First-principles data

Task: estimate the HSE06 result for ScCuAl2 in P4/mmm.
Answer: density of states within about 0.2 eV of the Fermi level 0.425 states/eV per atom, mean Fermi velocity 6.917 10⁵ m/s, shear modulus (Hill average) 63.66 GPa, Young's modulus (Hill average) 154.9 GPa, elastic constant C11 157.3 GPa and elastic constant C12 57.29 GPa